DFT results

- NbLaBa2O6 (I4/m, no. 87): HSE06 calculated Eg (direct) 4.718 eV
- Ag3SeO4F (P-43m, no. 215): HSE06 calculated Eg (direct) 3.053 eV
- AgK2SbO4 (I-4, no. 82), +2% biaxial strain in the (001) plane: LDA calculated Eg (direct) 0.674 eV
- Cs2H2FBr3 (Fmm2, no. 42): PBEsol calculated Eg (direct) 4.100 eV
- YBaO2Cl (P4mm, no. 99): HSE06 calculated Eg (direct) 5.061 eV
- Mg8SeSTe6 (Pm, no. 6), +2% uniaxial strain along [010], other dimensions held: r²SCAN calculated Eg (direct) 2.999 eV
- Au2KRbSeS (Amm2, no. 38): TPSSh calculated Eg (direct) 2.900 eV
- Zn2Cd3STe4 (Cm, no. 8), -3.6% biaxial strain in the (010) plane: PBEsol calculated Eg (direct) 0.763 eV